Relaxed structures from a DFT study of the reaction Si2H6(g) → SiH3* + SiH3* (dissociative adsorption; SiH3 goes to the N rest atom and SiH3 to the Al adatom) at an adatom and the nearest rest atom (bare Al and bare N) on clean AlN(000-1)-2×2 with Al adatoms

They can include metastable forms and reference structures, such as a clean host or a free molecule. Learned potentials proposed many of the starting structures, and made any amorphous part.

A slab (Al51H24N51Si2), relaxed in r2SCAN+rVV10 with the first 45 atoms held:
128
Lattice="10.7519 0 0 -5.3759 9.3114 0 0 0 27.5" pbc="T T F"
H 0.842 0.057 6
H 2.317 0.795 6
H 7.594 2.252 6
H 6.218 3.161 6
H 7.692 3.899 6
H 2.218 5.356 6
H 0.842 6.265 6
H 2.317 7.003 6
H -3.158 8.459 6
N 1.792 0 6.337
N 7.168 3.104 6.337
N 1.792 6.208 6.337
H 7.168 0 6.707
H -0.896 1.552 6.707
H 4.48 1.552 6.707
H 1.792 3.104 6.707
H -0.896 4.656 6.707
H 4.48 4.656 6.707
H -3.584 6.208 6.707
H -0.896 7.76 6.707
H 4.48 7.76 6.707
Al 1.792 0 8.287
Al 7.168 0 8.287
Al -0.896 1.552 8.287
Al 4.48 1.552 8.287
Al 1.792 3.104 8.287
Al 7.168 3.104 8.287
Al -0.896 4.656 8.287
Al 4.48 4.656 8.287
Al -3.584 6.208 8.287
Al 1.792 6.208 8.287
Al -0.896 7.76 8.287
Al 4.48 7.76 8.287
N 3.584 0 8.875
N 8.96 0 8.875
N 0.896 1.552 8.875
N 6.272 1.552 8.875
N -1.792 3.104 8.875
N 3.584 3.104 8.875
N 0.896 4.656 8.875
N 6.272 4.656 8.875
N -1.792 6.208 8.875
N 3.584 6.208 8.875
N -4.48 7.76 8.875
N 0.896 7.76 8.875
Al 3.58 3.11 10.749
Al 8.962 0 10.759
Al 0.898 1.552 10.752
Al 6.279 1.554 10.757
Al -1.792 3.104 10.768
Al 0.898 4.658 10.772
Al 6.271 4.654 10.752
Al -1.793 6.206 10.759
Al 3.581 6.206 10.772
Al -4.48 7.76 10.768
Al 0.898 7.757 10.752
Al -1.797 9.306 10.757
N 4.48 1.552 11.331
N 1.79 0.011 11.386
N -0.882 1.553 11.38
N 1.791 3.091 11.388
N 7.16 3.112 11.386
N -0.896 4.654 11.362
N 4.492 4.65 11.388
N 1.785 6.219 11.386
N 7.16 6.196 11.38
N -0.886 7.765 11.38
N 4.481 7.759 11.362
N 1.782 9.305 11.38
Al 4.474 1.562 13.176
Al -0.888 4.654 13.242
Al 4.477 7.752 13.242
Al 1.773 0.021 13.27
Al -0.883 1.551 13.267
Al 1.78 3.086 13.279
Al 7.16 3.131 13.27
Al 4.501 4.657 13.279
Al 1.788 6.214 13.28
Al 7.163 6.196 13.267
Al -0.871 7.758 13.263
Al 1.781 9.289 13.262
N 3.596 0.026 13.817
N 8.949 0.007 13.813
N 6.244 1.555 13.817
N 3.598 3.079 13.842
N 8.95 3.094 13.819
N 0.907 4.648 13.818
N -1.793 6.221 13.814
N 3.585 6.194 13.818
N -4.467 7.763 13.819
N 0.889 1.548 14.021
N 6.279 4.66 14.021
N 0.894 7.763 14.008
Al 3.607 0.047 15.639
Al 6.221 1.557 15.638
Al 3.577 3.116 15.689
Al -1.735 3.201 15.677
Al 0.834 4.653 15.699
Al -1.729 6.113 15.672
Al 3.617 6.26 15.699
Al 6.159 7.759 15.677
Al 3.635 9.209 15.671
Al 0.891 1.582 16.021
Al 6.248 4.675 16.021
Al 0.921 7.717 16.001
N -0.881 4.656 16.22
N 4.473 7.746 16.22
N 7.214 0.113 16.411
N 9.719 1.548 16.438
N 4.48 1.554 16.374
N 7.215 2.99 16.425
N 1.861 3.205 16.438
N 4.357 4.646 16.437
N 1.855 6.097 16.406
N -3.512 6.325 16.438
N -1.017 7.777 16.413
N -3.509 9.214 16.424
Al 8.058 1.546 17.266
Al -2.681 7.762 17.266
Al 2.661 4.7 17.51
Si 4.511 1.51 18.116
H 5.911 1.446 18.648
H 3.831 0.288 18.657
H 3.861 2.687 18.733
Si 2.58 4.849 19.95
H 1.762 6.001 20.433
H 2.009 3.63 20.598
H 3.936 5.018 20.554
